Computed values

[vdW-DF-cx] Al₄P₃As (Pmm2, #25) (remark: doubtful): harmonic average of the effective mass of holes over crystal directions = 0.328 m₀
[rVV10] MoReS₄ (P-6m2, #187), at a pressure of 1 GPa: near-Fermi-level density of states (DOS, window half-width ≈ 0.2 eV) = 0.564 states/eV per atom, spin polarisation in the vicinity of the Fermi level = 18.74 %, maximum site-projected spin moment = 0.305 μB
[r²SCAN] VTaC₂ (P-6, #174), (11-20) in-plane biaxial strain of +2.4%, no out-of-plane cell relaxation (remark: doubtful: the average over energy may be far from the value at the Fermi level itself, and can even change the other way): near-Fermi-level density of states (DOS, window half-width ≈ 0.4 eV) = 0.472 states/eV per atom
[LDA] rhombohedral LaAlO3 (R-3c) (remark: doubtful): harmonic average of the effective mass of holes over crystal directions = 1.609 m₀